Computed values

trigonal BiSn2Pd6Ni3 (P3m1, No. 156) / SevenNet-l3i5 (machine-learned potential) (remark: without LO-TO splitting) / highest-frequency Γ mode without LO–TO splitting: 216 1/cm